As substituting for O (2-fold site) in InSeO3F in P21/m (1 in 12) was studied in DFT (PBEsol), where its total spin magnetic moment of the cell equals 1 μ_B and its maximum spin magnetic moment on a single atom equals 0.414 μ_B. The Cl(Te) defect in Ga2S2Te in I41md (1-in-6 replacement) was studied in DFT (LDA) (remark: doubtful), where its total spin magnetic moment of the cell equals 0.000 μ_B and its maximum spin magnetic moment on a single atom equals 0.000 μ_B. Within DFT (LDA), the As(S) defect (site 4 of 4) in Hf2SnS4Se2 in P3m1 (1-in-16 replacement) (remark: doubtful: the moment doesn't fit the electron count, so bands are partly filled on this k-mesh) is found to have a total spin magnetic moment of the cell of 0.718 μ_B and a maximum spin magnetic moment on a single atom of 0.122 μ_B. A neutral In vacancy in SrIn2N2 in P63/mmc (40-atom cell) was studied in r2SCAN+D3(BJ), where its total spin magnetic moment of the cell equals 1 μ_B and its maximum spin magnetic moment on a single atom equals 0.331 μ_B. A neutral Pd-on-Fe antisite in a sheet of FePd2O6 (36-atom cell) was studied in DFT (r2SCAN), where its total spin magnetic moment of the cell equals 12 μ_B. The Sn(Ga) defect in AuGaS2 in Cc (1-in-8 replacement) was studied in r2SCAN+D3(BJ)-ATM, where its total spin magnetic moment of the cell equals 1 μ_B and its maximum spin magnetic moment on a single atom equals 0.175 μ_B. Within DFT (PBEsol), the P(O) defect (site 2 of 3) in CsLi2H3O3 in P21/m (4.17% P substitution) (remark: doubtful: it relaxed to a cell whose proportions differ from the given one's by over 8%) is found to have a total spin magnetic moment of the cell of 1 μ_B and a maximum spin magnetic moment on a single atom of 0.115 μ_B. The v(O)^0 defect (site 3 of 5) in divanadium pentoxide in Cc (simulation box of 28 atoms) was studied in r2SCAN+rVV10, where its total spin magnetic moment of the cell equals 2 μ_B and its maximum spin magnetic moment on a single atom equals 0.620 μ_B. Within TASK, the Fe(B) defect in chalcopyrite CuBSe2 in I-42d (1-in-10 replacement) is found to have a total spin magnetic moment of the cell of 4.975 μ_B and a maximum spin magnetic moment on a single atom of 3.672 μ_B. Within DFT (r2SCAN), Zr substituting for Bi in Ca2BiTaO6 in R-3 (1 in 4) (remark: doubtful: the moment doesn't fit the electron count, so bands are partly filled on this k-mesh) is found to have a total spin magnetic moment of the cell of 0.852 μ_B and a maximum spin magnetic moment on a single atom of 0.045 μ_B. The V(Mg)^0 defect in Li2MgIrO4 in P2/m (simulation box of 32 atoms) was studied in hybrid DFT (HSE06), where its total spin magnetic moment of the cell equals 5.998 μ_B and its maximum spin magnetic moment on a single atom equals 0.890 μ_B. Within EV93, the La(Sr) defect in ordered Ba0.5Sr0.5SO4 in P-3m1 (25% La substitution) is found to have a total spin magnetic moment of the cell of 1.042 μ_B and a maximum spin magnetic moment on a single atom of 0.372 μ_B.